Computed values

HSE06 predicts that Ca_Sr in BaSrAl4 (F-43m, No. 216) (1 in every 4 substituted) has a density of states N(E) averaged over approximately E_F ± 0.4 eV of 0.437 states/eV per atom.
r²SCAN predicts that Ba4Ag3Cu (Pmm2, No. 25) has a lattice constant a of 4.692 Å, a lattice constant b of 4.832 Å and a cell length c of 12.53 Å.
r²SCAN predicts that Ag_Mg (site 1 of 2) in clinopyroxene MgGeO3 (C2/c, No. 15) (1 in every 8 substituted) has a net μ_spin per cell of 1 μB and a maximum site-projected spin moment of 0.512 μB.
rev-vdW-DF2 predicts that Sn5Ge5Si6 (Cm, No. 8) has a calculated energy separation between the highest filled and lowest empty states of 0.000 eV.